Crystal	Symmetry	Case	Method	Remark	Result
coherent, periodic multilayer of rock-salt-type MgO and CaO with layers parallel to (001)	-	3 + 1 cation planes per period, cell relaxed to zero stress, P4/mmm	r²SCAN+rVV10	not checked against measurements	average bond length at the Mg sites 2.159 angstrom; shortest Mg bond length 2.029 angstrom; effective coordination number (ECN) of magnesium 5.8; maximum displacement of magnesium atoms from their ideal sites 0.12 angstrom; average bond length at the Ca sites 2.229 angstrom; shortest Ca bond length 2.201 angstrom
gas-phase dissociative electron attachment e⁻ + AlMe2(SMe) → AlMe(SMe) + CH3⁻	-	-	CCSD(T)//ωB97X-D3(BJ)	not checked against measurements	thermochemical threshold at 0 K 3.45 eV
Si(100)-(2×1), with one H on each dimer atom	-	reaction Si-H* + Ru(EtCp)2 → Si-Ru(EtCp)* + EtCpH (Ru(EtCp)2 = bis(ethylcyclopentadienyl)ruthenium) at a full inhibitor layer of butylphosphonic acid (bound by BuPO3H2 + H* → PC4H10O3* + H2; 5.1 per nm²), less one molecule per cell,, 1.18 nm² cell, gas at 10 Pa	transition-state theory on optB88-vdW//r²SCAN+rVV10	not checked against measurements; a structure isn't fully relaxed; a surface atom is drawn up, over an unknown barrier; from a constrained structure, not a true saddle; its electronic state is in doubt; other bonds change too; the final products' energy is unknown; with estimated vibrations	base-10 logarithm of the per-site net rate in s⁻¹ at 150 °C, assuming no competing reactions -68.8; base-10 logarithm of the per-site net rate in s⁻¹ at 250 °C, assuming no competing reactions -56.3; base-10 logarithm of the per-site net rate in s⁻¹ at 350 °C, assuming no competing reactions -47.8
InGaZnO4 (R3m) with H on 2.78% of the O sites (1.4×10²¹ cm⁻³)	-	crystal with Ga and Zn in separate layers, periodic array of neutral dopants, site beside 1 Ga and 3 Zn, at the undoped r2SCAN lattice, site symmetry m	r²SCAN	not checked against measurements; the cell's shape limits the site symmetry	avg. NN bond length at the H atom 2.090 angstrom; shortest bond length around H 1.889 angstrom; longest H nearest-neighbor bond length 2.674 angstrom; off-centre displacement of hydrogen 0.38 angstrom; mean undoped-host bond length at the substitution site 1.988 angstrom
dissociation of adsorbed Ti(C2H4)Br3 into adsorbed TiBr3 and C2H4 on the Al-terminated Al3Ti(110) surface	-	-	RPBE//rev-vdW-DF2	-	activation energy (Ea) relative to the adsorbed reactant state 0.45 eV
Cu	Fm-3m	ruthenium impurity atom on the (111) facet, unreconstructed vicinal (332) surface, close-packed B-type steps (triangular microfacet), terrace width 11.7 Å, Ru adatom on the terrace, one per 7.6 Å of step length	GGA-PBEsol	converged only to about 0.04 eV	change in work function (Φ − Φ_clean) -0.31 eV
gaseous Si(NC4H8)⁻	-	anion of: (pyrrolidino)silicon	ωB97M-V//ωB97X-D3(BJ)	a ground state's spin is unsure	ground-state 2S + 1 value 3
bare W(100) surface	-	one impact of a neutral 8 eV He atom, incident along the normal, on a line that passes 0.55 Å from W at the top and 1.49 Å from W 1.5 Å below the top, slab at 0 K, at the moment of the greatest force on the projectile	r²SCAN molecular dynamics	one trajectory, not a mean	net force on the projectile 31.1 eV/Å; projectile distance to the closest tungsten atom 1.26 angstrom; projectile depth below the topmost host atom (negative if above) -1.08 angstrom; projectile kinetic energy Ek 1.11 eV
gas-phase dissociative ionization e⁻ + BH2(NEtMe) → BH2⁺ + NEtMe + 2 e⁻	-	-	r²SCAN-D4//ωB97X-D3(BJ)	not checked against measurements	thermochemical threshold at 0 K 13.82 eV
the product complex of the gas-phase abstraction RhF6 + CH3 → RhF5 + CH3F	-	triplet	ωB97X-D3(BJ)	-	entropy relative to the separated reactants at 298 K and 1 bar -110.9 J/(mol K); Hirshfeld fragment charge (first reactant) -0.27 e; fragment spin population of reactant 1 2.00
4H-SiC	-	Bi at the C position (Bi_C), 4H, hex. C site, net charge +1, 1E+20 defects/cc, excl. free-carrier scattering	r²SCAN + T-matrix and Boltzmann transport	this method missed its lab check on dopants that give free carriers; the defect's scattering is probably a little low	average inverse relaxation time for phonon-defect scattering at 2 THz (force-constant change ΔK only) 0.11 ns⁻¹; average inverse relaxation time for phonon-defect scattering at 3 THz (force-constant change ΔK only) 0.56 ns⁻¹; average inverse relaxation time for phonon-defect scattering at 4 THz (force-constant change ΔK only) 2.0 ns⁻¹; average inverse relaxation time for phonon-defect scattering at 6 THz (force-constant change ΔK only) 17 ns⁻¹; average inverse relaxation time for phonon-defect scattering at 8 THz (force-constant change ΔK only) 190 ns⁻¹; average inverse relaxation time for phonon-defect scattering at 12 THz (force-constant change ΔK only) 99 ns⁻¹
alpha-quartz SiO2	P3_221	vanadium at the Si position, M_tot = 0 μ_B at q = +1, M_tot = 1 μ_B at q = 0	r²SCAN	this method missed its lab check	ε(+1/0) − Ev 2.50 eV; Ec − ε(+1/0) 4.11 eV
amorphous oxide with a metal composition of In:Ga:Zn = 1:1:4	-	O atom (bonded to 3 In and 1 Zn; 3.21 Å from the defect) at an O vacancy (charge +2; the missing O was bonded to 1 In, 1 Ga and 1 Zn; nearest metals In at 2.2 Å, Zn at 2.3 Å, Ga at 2.8 Å, Zn at 3.1 Å and Zn at 3.4 Å)	r²SCAN	not checked against measurements; a learned potential made the glass; without the cell's charged background, about 0.2 eV higher per unit of positive charge; with the core hole its sign may differ	initial-state O 1s binding energy relative to the average for oxygen in the defect-free film 0.55 eV; initial-state ΔBE(O 1s) vs. the same atom without the defect 0.21 eV
monoclinic HfO2	-	H–Mg defect pair (H_i–Mg_Hf), charge 0, spin 1/2, about C1 symmetry, nucleus: Hf with 7 O at 2.06 to 2.17 Å, 2.06 Å from the atom with the most spin	HSE	this charge is never the stable one; the isotropic part lacks core polarization	¹⁷⁷Hf Fermi contact hyperfine interaction -23.3 MHz; ¹⁷⁷Hf anisotropic hyperfine parameter b (A∥ = a + 2b) 0.73 MHz
NiAl (CsCl prototype), Σ5 (310)[001] symmetric tilt GB, Mg on Ni site	-	solute at the Ni site with the most free volume, 1 atom per 0.78 nm²	r²SCAN	not checked against measurements	segregation energy from substitutional solution in the NiAl bulk (negative when the solute is bound) -1.05 eV
α-Al2O3 (0001) surface without adsorbates	-	etch step F2(g) → F (on 1 Al) + F (on 1 O) (F2 breaking its F-F bond), 1.37 nm² supercell	RPBE//r²SCAN+rVV10	not checked against measurements	energy change on forming the product from the separated reactants -2.69 eV